Simulation summary

Task: estimate the r2SCAN+rVV10 result for a 2D slab of PtTe (No. 166) (3 layers).
Answer: work function Φ 4.76 eV

Task: estimate the GGA-PBEsol result for the (11-20) GeSb2Se4 surface (No. 166) (9.6 Å film) (remark: doubtful: the cell's symmetry or starting geometry may have kept it from a lower structure).
Answer: work function Φ 4.89 eV

Task: estimate the r²SCAN result for the (010) CoNiSi2 surface (No. 26) (23.0 Å film).
Answer: work function Φ 4.17 eV

Task: estimate the r2SCAN+D4 result for a (001) surface slab of MgCuAl2 (about 11 Å thick, with Ga for the outermost Al).
Answer: work function Φ 4.57 eV

Q: What does PBE+D3(BJ) give for a 2D slab of Zr2SSe2Te (No. 6) (1 layer)?
A: The work function Φ is 5.00 eV.

Task: estimate the GGA-PBEsol result for the (11-20) surface of CoSe (P63/mmc) (5.3 Å film).
Answer: work function Φ 4.95 eV

Task: estimate the vdW-DF-C09 result for a 2D slab of 1T-CoTe2 (3 layers).
Answer: work function Φ 4.84 eV

Task: estimate the GGA-PBEsol result for the (100) Rb4PCl surface (No. 31) (5.3 Å film).
Answer: work function Φ 1.78 eV

Task: estimate the GGA-PBE result for the (11-20) PbSnSe2 surface (No. 166) (6.4 Å film).
Answer: work function Φ 3.94 eV

Task: estimate the GGA-PBEsol result for the (001) rock-salt AlAs surface (7.9 Å film).
Answer: work function Φ 4.85 eV

Task: estimate the GGA-PBEsol result for a (10-10) surface slab of GeTe (about 7 Å thick, with Se for the outermost Te).
Answer: work function Φ 4.65 eV

Task: estimate the GGA-PBE result for the (110) ScHfCo2 surface (No. 225) (8.9 Å film).
Answer: work function Φ 3.98 eV

Task: estimate the optB88-vdW result for the (100) TaNbAsP surface (No. 44) (8.4 Å film).
Answer: work function Φ 4.97 eV

Task: estimate the GGA-PBEsol result for the (0001) 2H-Ag surface (11.8 Å film).
Answer: work function Φ 4.67 eV
Experiment gives Ag (Fm-3m) a work function of 4.7 eV (clean surface).

Task: estimate the GGA-PBE result for the (001) MoSi2-type TaNi2 surface (15.6 Å film).
Answer: work function Φ 5.05 eV

Task: estimate the revPBE result for a (110) surface slab of Al2Cu (about 12 Å thick).
Answer: work function Φ 4.41 eV

Q: What does LDA give for the (110) L10 MnGa surface (No. 123) (7.6 Å film)?
A: The work function Φ is 4.73 eV.

Task: estimate the r²SCAN result for the (100) FeB-type HfSi surface (6.8 Å film).
Answer: work function Φ 2.78 eV

Task: estimate the LDA result for the (110) surface of Ni3Sn2Bi2 (C2/m) (11.6 Å film).
Answer: work function Φ 4.41 eV

Task: estimate the GGA-PBE result for a (10-10)-oriented surface of palladosilicide (Pd2Si) (11.3 Å film).
Answer: work function Φ 4.72 eV
In experiments on Pd2Si (P-62m), the work function is 5.1 eV (approximate mid-value of reported values).

Q: What does optB88-vdW give for the (110) surface of TiMoSi2 (P21/m) (9.2 Å film)?
A: The work function Φ is 3.67 eV.

Q: What does r²SCAN give for a (010) surface slab of Fe2Co (about 8 Å thick ({110} on the underlying cubic axes), with Mn for the outermost Fe)?
A: The work function Φ is 4.70 eV.

Task: estimate the GGA-PBEsol result for the (11-20) Ba2N surface (No. 166) (5.9 Å film).
Answer: work function Φ 2.15 eV

Task: estimate the GGA-PBEsol result for the (001) C49 HfSi2 surface (No. 63) (5.5 Å film).
Answer: work function Φ 4.39 eV
When HfSi2 (Cmcm) is measured, the work function is 4.51 eV (298 K).